DFT results

* F diffusion along the Σ5 (210)[001] symmetric tilt grain boundary in fcc Rh: r2SCAN meta-GGA (remark: this method missed its lab check) F interstitial migration barrier along [001] 0.77 eV, F interstitial migration barrier along [1-20] 1.13 eV
* F diffusion along the Σ13 (510)[001] STGB in bcc W: RPBE (remark: the same calculation in r2SCAN missed its lab check) F interstitial migration barrier along [001] 0.68 eV, F interstitial migration barrier along [1-50] 3.40 eV